Computed values

Q: What does HISS+SOC give for BaAgCuSi in R3m?
A: The density of electronic states g(E) within roughly 0.2 eV on either side of the Fermi level is 0.277 states/eV per atom and the average Fermi velocity is 7.392 10⁵ m/s.

Task: estimate the AM05 result for FeCo₄Mn in P3m1 (remark: doubtful).
Answer: density of electronic states g(E) within roughly 0.2 eV on either side of the Fermi level 1.316 states/eV per atom, spin polarization around the Fermi energy -33.22 % and maximum site-projected spin moment 2.453 μB

Task: estimate the optPBE-vdW result for SnMoSe₄ in Cm.
Answer: density of electronic states g(E) within roughly 0.2 eV on either side of the Fermi level 0.487 states/eV per atom

Q: What does r2SCAN meta-GGA give for Ta₃Mg in P4/mmm?
A: The density of electronic states g(E) within roughly 0.2 eV on either side of the Fermi level is 0.730 states/eV per atom and the average Fermi velocity is 3.955 10⁵ m/s.

Q: What does rMS-RPBEl give for SrYB2O6 in R-3 (remark: doubtful: the average over energy may be far from the value at the Fermi level itself, and can even change the other way)?
A: The density of electronic states g(E) within roughly 0.2 eV on either side of the Fermi level is 0.828 states/eV per atom.

Task: estimate the HSE06+D3(BJ) result for 1T-SiTe₂ ([112̄0] axis strained uniaxially by -2%).
Answer: density of electronic states g(E) within roughly 0.2 eV on either side of the Fermi level 0.301 states/eV per atom, average Fermi velocity 5.986 10⁵ m/s, E_strain 1.404 meV atom⁻¹ and axial stress under uniaxial loading (tensile positive) -1.186 GPa

Q: What does r2SCAN+rVV10 give for TaNi₂Cu in I4̄m2 (with the lattice vectors of ZrNi₂Cu)?
A: The density of electronic states g(E) within roughly 0.2 eV on either side of the Fermi level is 0.719 states/eV per atom, the average Fermi velocity is 2.306 10⁵ m/s, the spin polarization around the Fermi energy is 27.95 % and the maximum site-projected spin moment is 0.172 μB.

Task: estimate the r2SCAN+SOC result for Hf₃MoSi₂ in Cmmm.
Answer: density of electronic states g(E) within roughly 0.2 eV on either side of the Fermi level 0.644 states/eV per atom

Q: What does HSE06 hybrid DFT give for SrAlF6 in Fm-3m (+3.6% biaxial strain in the (001) plane)?
A: The density of electronic states g(E) within roughly 0.2 eV on either side of the Fermi level is 1.583 states/eV per atom, the E_strain is 15.51 meV atom⁻¹ and the avg. in-plane stress (+ = tension) is 3.210 GPa.

Task: estimate the DFT-LDA result for V2TiSiC4 in P3m1 (+1.5% uniaxial strain along [0001]).
Answer: density of electronic states g(E) within roughly 0.2 eV on either side of the Fermi level 0.534 states/eV per atom, E_strain 1.958 meV atom⁻¹ and axial stress under uniaxial loading (tensile positive) 3.755 GPa

Task: estimate the r2SCAN+SOC result for Si₅C₂Ge₃ in R3m (at 4 gigapascals).
Answer: density of electronic states g(E) within roughly 0.2 eV on either side of the Fermi level 0.118 states/eV per atom

Q: What does GFN1-xTB (tight binding) give for AlB₃As₄ in R3m?
A: The density of electronic states g(E) within roughly 0.2 eV on either side of the Fermi level is 0.045 states/eV per atom.

Task: estimate the DFT (PBEsol) result for TiCu₂Al₃ in P4/mmm.
Answer: density of electronic states g(E) within roughly 0.2 eV on either side of the Fermi level 0.391 states/eV per atom, arithmetic mean of the Voigt and Reuss shear moduli 66.85 GPa, E_VRH 170.8 GPa, elastic constant C11 200.3 GPa, elastic constant C12 80.65 GPa and elastic constant C13 108.0 GPa

Q: What does DFT (PBEsol) give for B₅N₂PAs₂ in R3m?
A: The density of electronic states g(E) within roughly 0.2 eV on either side of the Fermi level is 0.057 states/eV per atom.

Task: estimate the DFT (PBEsol) result for Hf2Ir6C in Fm-3m.
Answer: density of electronic states g(E) within roughly 0.2 eV on either side of the Fermi level 0.407 states/eV per atom, arithmetic mean of the Voigt and Reuss shear moduli 158.8 GPa, E_VRH 407.0 GPa, elastic constant C11 495.8 GPa, elastic constant C12 217.8 GPa and elastic constant C44 173.6 GPa

Q: What does r2SCAN+rVV10 give for NbVN in P31m?
A: The density of electronic states g(E) within roughly 0.2 eV on either side of the Fermi level is 0.425 states/eV per atom.